Simulation summary

- H_i in a-In-Zn-O (In:Zn = 1:2), 156-atom sample no. 6: HISS + transition-state theory with r2SCAN prefactors (remark: a learned potential made the glass; the activation energy is too high, to judge by measurements) log10 of the defect's diffusivity in cm²/s (charge +1, at 100 °C) -17.4, log10 of the defect's diffusivity in cm²/s (charge +1, at 200 °C) -13.8, log10 of the defect's diffusivity in cm²/s (charge +1, at 300 °C) -11.5, log10 of the defect's diffusivity in cm²/s (charge +1, at 400 °C) -9.8
- interstitial hydrogen in amorphous SnO2, mean over samples: HSE06 + transition-state theory with r2SCAN prefactors (remark: a learned potential made the glass; the activation energy is too high, to judge by measurements on In-Ga-Zn oxides) log10 of the defect's diffusivity in cm²/s (at 100 °C, Fermi level at the conduction band minimum, with trapping at charge -1) -18.6, log10 of the defect's diffusivity in cm²/s (at 200 °C, Fermi level at the conduction band minimum, with trapping at charge -1) -15.0, log10 of the defect's diffusivity in cm²/s (at 300 °C, Fermi level at the conduction band minimum, with trapping at charge -1) -12.7, log10 of the defect's diffusivity in cm²/s (at 400 °C, Fermi level at the conduction band minimum, with trapping at charge -1) -11.1
- interstitial hydrogen in amorphous InGaZnO4, mean over samples: r2SCAN + transition-state theory (remark: a learned potential made the glass; the activation energy is too high, to judge by measurements) log10 of the defect's diffusivity in cm²/s (charge +1, at 100 °C) -17.6, log10 of the defect's diffusivity in cm²/s (charge +1, at 200 °C) -14.2, log10 of the defect's diffusivity in cm²/s (charge +1, at 300 °C) -12.0
- H_i in a-Ga-Zn-O (Ga:Zn = 1:2), 156-atom sample no. 6: HISS + transition-state theory with r2SCAN prefactors (remark: a learned potential made the glass; the activation energy is too high, to judge by measurements) log10 of the defect's diffusivity in cm²/s (at 300 °C, Fermi level at the conduction band minimum, with trapping at charge -1) -14.8
- H interstitial in amorphous In-Sn-Zn-O (In:Sn:Zn = 1:1:1), mean over samples: DD-PBE0 + transition-state theory with r2SCAN prefactors (remark: a learned potential made the glass; the activation energy is too high, to judge by measurements on In-Ga-Zn oxides) log10 of the defect's diffusivity in cm²/s (charge +1, at 100 °C) -19.5, log10 of the defect's diffusivity in cm²/s (charge +1, at 200 °C) -15.7, log10 of the defect's diffusivity in cm²/s (charge +1, at 300 °C) -13.3, log10 of the defect's diffusivity in cm²/s (charge +1, at 400 °C) -11.5
- interstitial H in amorphous In-Hf oxide (In:Hf = 5:1), 155-atom sample no. 4: r2SCAN + transition-state theory (remark: a learned potential made the glass; the activation energy is too high, to judge by measurements on In-Ga-Zn oxides) log10 of the defect's diffusivity in cm²/s (charge +1, at 100 °C) -17.3, log10 of the defect's diffusivity in cm²/s (charge +1, at 200 °C) -14.0, log10 of the defect's diffusivity in cm²/s (charge +1, at 300 °C) -11.8, log10 of the defect's diffusivity in cm²/s (charge +1, at 400 °C) -10.2
- interstitial H in amorphous Sn-Zn oxide (Sn:Zn = 1:2), 154-atom sample no. 1: HSE06 (relaxed in HSE06) + transition-state theory with r2SCAN prefactors (remark: a learned potential made the glass; the activation energy is too high, to judge by measurements on In-Ga-Zn oxides) log10 of the defect's diffusivity in cm²/s (charge +1, at 100 °C) -18.4, log10 of the defect's diffusivity in cm²/s (charge +1, at 200 °C) -15.1, log10 of the defect's diffusivity in cm²/s (charge +1, at 300 °C) -13.0, log10 of the defect's diffusivity in cm²/s (charge +1, at 400 °C) -11.5
- H_i in a-In-Sn-O (In:Sn = 5:1), 155-atom sample no. 2: HSE06 (relaxed in HSE06) + transition-state theory with r2SCAN prefactors (remark: a learned potential made the glass; the activation energy is too high, to judge by measurements on In-Ga-Zn oxides) log10 of the defect's diffusivity in cm²/s (charge +1, at 100 °C) -20.6, log10 of the defect's diffusivity in cm²/s (charge +1, at 200 °C) -16.6, log10 of the defect's diffusivity in cm²/s (charge +1, at 300 °C) -14.1, log10 of the defect's diffusivity in cm²/s (charge +1, at 400 °C) -12.3
- H_i in a-In-Ti-O (In:Ti = 5:1), 155-atom sample no. 6: HSE06 (relaxed in HSE06) + transition-state theory with r2SCAN prefactors (remark: a learned potential made the glass; the activation energy is too high, to judge by measurements on In-Ga-Zn oxides) log10 of the defect's diffusivity in cm²/s (charge +1, at 100 °C) -18.6, log10 of the defect's diffusivity in cm²/s (charge +1, at 200 °C) -14.8, log10 of the defect's diffusivity in cm²/s (charge +1, at 300 °C) -12.3, log10 of the defect's diffusivity in cm²/s (charge +1, at 400 °C) -10.7
- H interstitial in amorphous In-Ga-Zn-O (In:Ga:Zn = 3:2:1), 174-atom sample no. 2: HISS + transition-state theory with r2SCAN prefactors (remark: a learned potential made the glass; the activation energy is too high, to judge by measurements) log10 of the defect's diffusivity in cm²/s (charge +1, at 100 °C) -16.3, log10 of the defect's diffusivity in cm²/s (charge +1, at 200 °C) -13.2
- H interstitial in amorphous In-Ga-Zn-O (In:Ga:Zn = 3:1:1), 168-atom sample no. 5: r2SCAN + transition-state theory (remark: a learned potential made the glass; the activation energy is too high, to judge by measurements) log10 of the defect's diffusivity in cm²/s (charge +1, at 100 °C) -15.9, log10 of the defect's diffusivity in cm²/s (charge +1, at 200 °C) -12.9, log10 of the defect's diffusivity in cm²/s (charge +1, at 300 °C) -10.9, log10 of the defect's diffusivity in cm²/s (charge +1, at 400 °C) -9.5